Computed values

DFT-r2SCAN gives NiCs2F6 in #225 a volume of 19.5 Å³ per atom.

HSE (25% exact exchange in Si, 33% in Ge) defect energies with mass action gives Ge with 10% Si, doped with 10^20.47 cm⁻³ Ga, grown at 900 °C a log10 of the holes per cm³ of 20.47.

PySCF (PBE-D3) predicts that CH3SH on a Ge–Ge dimer of Ge(100) at −3% strain has a binding energy of the intact molecule of 0.937 eV, a barrier to moving the hydrogen of 0.113 eV, a binding energy of the split molecule of 2.09 eV and an energy released on splitting of 1.15 eV.

DFT-PBE predicts that the (110) surface of B2 PtHf has a work function of 3.87 eV.

DFT-PBE predicts that Rh3BaB2 in #191 has a density of 9.08 g/cm³, an energy above competing phases of 11 meV/atom, a cohesive energy of 5.69 eV/atom and a states at Fermi level of 0.30 per eV per atom.

DFT-r2SCAN predicts that NbP2 in #36 has a calculated band gap of 0.00 eV.

VASP (PBEsol) predicts that gallium-doped silicon grown at 1000 °C with a dopant concentration of 10^19.8 cm⁻³ has a log10 of the holes per cm³ of 19.80, a log10 of the compensating charge per cm³ of 13.8, a log10 of the solubility per cm³ of 20.06 and a supersaturation of -0.0870 eV.

VASP (PBE) predicts that Pd-on-Pd(100) growth (strain −2%, substrate temperature 345 K, deposition rate 0.001 ML/s) has a terrace barrier of 0.698 eV, a log10 of the islands per cm² of 12.45, a seed left bare at 1 ML of 32.5 % and an atoms swapped into the seed of 0.0 %.

a learned potential, on a structure that the potential relaxed and DFT didn't gives DyGa3Te5 in Cm a volume by a learned potential, on a structure that it relaxed and DFT didn't of 33.60 Å³ per atom, a formation energy by a learned potential, on a structure that it relaxed and DFT didn't of -0.685 eV per atom and an energy above rivals by a learned potential, on a structure that it relaxed and DFT didn't of 86 meV per atom.

r²SCAN+D4 predicts that CdCl2 in #141 has a holes' least distance to the next band, among the states near their edge of 0.00 eV, a hole mass in the lightest direction of 2.44 mₑ, a hole mass in the heaviest direction of 6.53 mₑ and a holes' distance to the next band at their edge of 0.00 eV.

r²SCAN+D4 predicts that GdIBrCl in P-1 has a calculated band gap of 3.01 eV.

DFT-HSE06 gives LuSI in #59 a calculated band gap of 3.41 eV.

r²SCAN+rVV10 predicts that AlNa3Br6 in #146 has a formation energy of -1.55 eV per atom.

DFT-PBE gives BaAl2 in Fd-3m a volume of 25.6 Å³ per atom.

Our DFT code (r²SCAN, Freysoldt) gives threefold vacancy beside Sc in polar HfO2 at Δμ(O) = −3 eV a relaxation energy of the first electron of 1.00 eV, an optical depth of the first electron of 2.86 eV, a correlation energy U of 0.539 eV and a binding energy of 0.860 eV.

r²SCAN+rVV10 gives frankdicksonite (BaF2) a formation energy of -4.22 eV per atom. Experimentally, it has a formation enthalpy of -1207.1 kJ/mol (298 K).

r²SCAN+rVV10 gives LaBN2 in #166 a magnetic moment of 0.00 μB per atom.

DFT-r2SCAN predicts that interstitial H in CaPd3 in Pm-3m has a binding energy of one added H atom of 0.58 eV, a volume that one added H atom takes up of 1.9 Å³ and a change of the cell's net moment with one H atom added of 0.00 μB.

DFT-r2SCAN gives Pd3H2 in #164 a density of 10.26 g/cm³, an energy above competing phases of 42 meV/atom, a cohesive energy of 3.44 eV/atom and a states at Fermi level of 0.31 per eV per atom.

DFT-r2SCAN predicts that Cu4MgAs2 in #166 has a density of 6.88 g/cm³, a cohesive energy of 3.42 eV/atom and a states at Fermi level of 0.211 per eV per atom.

DFT-r2SCAN predicts that ThRb2F6 in #71 has a formation energy of -3.86 eV per atom.

DFT-r2SCAN gives the (100) surface of monteponite (CdO) an ionization energy of 4.98 eV.

Our DFT code (r²SCAN) predicts that CuAlO2–CuGaO2 alloy (50% CuGaO2) doped with Mg to 10^20.5 cm⁻³, grown at 700 °C, anion share 0.6, copper share 1 and a hydrogen partial pressure of 10^−2 bar, with a post-growth anneal at 600 °C (remark: hydrogen from H2 or its compound with the anion, whichever gives it the lower chemical potential) has a log10 of the holes per cm³ of 18.90 and a supersaturation of -0.550 eV.

Our DFT code (r²SCAN) gives CdTe grown at 1000 °C (anion share 0.25) with As at a doping level of 10^17.2 cm⁻³ (remark: in holes, at the solubility limit) a log10 of the doping limit per cm³ of 20.02.